We ran PBEsol+U on Mn substituting for Sn in ilmenite CdSnO3 (space group R-3) (1 in 8) and found that its total magnetic moment per cell is 3 μ_B and its maximum spin magnetic moment on a single atom is 3.151 μ_B.
When the (10-10) surface of RbVBr3 (space group P63/mmc) (19.0 Å film) is calculated with r²SCAN, the net magnetic moment μ is 0.6 μ_B/atom.